When an isolated P adatom on Mo(211) is calculated with transition-state theory on RPBE with r2SCAN+rVV10's prefactor (remark: the same calculation in r2SCAN+rVV10 missed its lab check on barriers), the per-path rate constant for hopping in the direction with the second-lowest barrier at 25 °C is 2.7e-07 s⁻¹, the per-path rate constant for hopping in the direction with the second-lowest barrier at 100 °C is 0.0019 s⁻¹, the per-path rate constant for hopping in the direction with the second-lowest barrier at 250 °C is 45 s⁻¹ and the per-path rate constant for hopping in the direction with the second-lowest barrier at 400 °C is 12000 s⁻¹.
When an isolated P adatom on W(100) is calculated with transition-state theory on PBEsol with r2SCAN+rVV10's prefactor (remark: the same calculation in r2SCAN+rVV10 missed its lab check on barriers), the per-path rate constant for hopping in the direction with the second-lowest barrier at 25 °C is 8e-21 s⁻¹, the per-path rate constant for hopping in the direction with the second-lowest barrier at 100 °C is 3.4e-14 s⁻¹, the per-path rate constant for hopping in the direction with the second-lowest barrier at 250 °C is 1.2e-06 s⁻¹ and the per-path rate constant for hopping in the direction with the second-lowest barrier at 400 °C is 0.019 s⁻¹.